Simulation summary

formula; symmetry; functional; strongest Raman line [cm-1]; strongest Raman line percent of area; strongest Raman line efficiency [×10⁻⁹ per cm per sr]; total Raman efficiency [×10⁻⁹ per cm per sr]; mean electronic permittivity
BiGaO3; Pcca; r2SCAN; 124; 45; 450; 1000; 4.77
SbP3O9; C2221; r2SCAN; 1285; 14; 110; 770; 3.00